{"formula": "orthorhombic Ti5FeIr6", "sg": "Immm", "xc": "r2SCAN", "net spin moment [μB per atom]": 0.17}
{"formula": "rhombohedral V6Ni7", "sg": "R-3m", "xc": "r2SCAN", "net spin moment [μB per atom]": 0.28}
{"formula": "Co2HfNb4Se12", "sg": "C2/m", "xc": "r2SCAN+rVV10", "net spin moment [μB per atom]": 0.03}
{"formula": "orthorhombic TiCrP", "sg": "Pnma", "xc": "r2SCAN", "net spin moment [μB per atom]": 0.00}
{"formula": "orthorhombic SrFeN3", "sg": "Cmcm", "xc": "r2SCAN", "net spin moment [μB per atom]": 0.00}
{"formula": "monoclinic KVHSe2O7", "sg": "P2_1/m", "xc": "r2SCAN+U", "net spin moment [μB per atom]": 0.00}
{"formula": "MoNi6Rh", "sg": "Fmmm", "xc": "r2SCAN", "net spin moment [μB per atom]": 0.00}
{"formula": "MnInCrS4", "sg": "Imma", "xc": "r2SCAN", "net spin moment [μB per atom]": 0.00}
{"formula": "cubic TiTaNb2", "sg": "F-43m", "xc": "r2SCAN", "net spin moment [μB per atom]": 0.32}
{"formula": "triclinic EuOsO4", "sg": "P-1", "xc": "r2SCAN", "net spin moment [μB per atom]": 1.00}
{"formula": "tetragonal Sr6FeTi3O14", "sg": "P4mm", "xc": "r2SCAN+U", "net spin moment [μB per atom]": 0.17}
{"formula": "HfFeSn", "sg": "Cmcm", "xc": "r2SCAN", "net spin moment [μB per atom]": 0.00}
{"formula": "orthorhombic KPu2Br5", "sg": "Immm", "xc": "r2SCAN+rVV10", "net spin moment [μB per atom]": 0.00}
{"formula": "monoclinic Tl2UPuSe4", "sg": "P2/m", "xc": "r2SCAN+rVV10", "net spin moment [μB per atom]": 0.00}
{"formula": "GdAt3", "sg": "R-3", "xc": "r2SCAN+rVV10", "net spin moment [μB per atom]": 0.00}
{"formula": "YTi2Sn", "sg": "Cmcm", "xc": "r2SCAN", "net spin moment [μB per atom]": 0.09}
{"formula": "hexagonal Sc3Co2RuSn3", "sg": "P-62m", "xc": "r2SCAN", "net spin moment [μB per atom]": 0.00}
{"formula": "triclinic CeAg2CuCl8", "sg": "P-1", "xc": "r2SCAN+rVV10", "net spin moment [μB per atom]": 0.00}
{"formula": "CoGeOSe", "sg": "Pca21", "xc": "r2SCAN", "net spin moment [μB per atom]": 0.00}
{"formula": "trigonal AgRuTaO6", "sg": "P312", "xc": "r2SCAN", "net spin moment [μB per atom]": 0.22}
{"formula": "tetragonal Ti3Mn2Al", "sg": "P4/mmm", "xc": "r2SCAN", "net spin moment [μB per atom]": 0.00}
{"formula": "monoclinic ZnFeO(PO4)", "sg": "Cc", "xc": "r2SCAN+U", "net spin moment [μB per atom]": 0.00}
{"formula": "Cd2Mn(PO4)2", "sg": "P-1", "xc": "r2SCAN+U", "net spin moment [μB per atom]": 0.38}
{"formula": "CrPd12Pt3", "sg": "P4/mmm", "xc": "r2SCAN", "net spin moment [μB per atom]": 0.05}
{"formula": "cubic Na6VBr6Cl2", "sg": "Fm-3m", "xc": "r2SCAN+U+rVV10", "net spin moment [μB per atom]": 0.00}
{"formula": "vacancy-ordered double perovskite Cs2TcCl6", "xc": "r2SCAN+rVV10", "net spin moment [μB per atom]": 0.00}
{"formula": "rhombohedral VMnCo4Ga2", "sg": "R-3m", "xc": "r2SCAN", "net spin moment [μB per atom]": 0.00}
{"formula": "rhombohedral Mo2Mn3Si", "sg": "R-3m", "xc": "r2SCAN", "net spin moment [μB per atom]": 0.00}
{"formula": "Li3PaV2S6", "sg": "C2/m", "xc": "r2SCAN", "net spin moment [μB per atom]": 0.00}
{"formula": "tetragonal Ti3Nb2In", "sg": "P4/mmm", "xc": "r2SCAN", "net spin moment [μB per atom]": 0.00}
{"formula": "CoNi2PdAl4", "sg": "R-3m", "xc": "r2SCAN", "net spin moment [μB per atom]": 0.00}
{"formula": "monoclinic Rb3TlPa2Se6", "sg": "C2/m", "xc": "r2SCAN+rVV10", "net spin moment [μB per atom]": 0.00}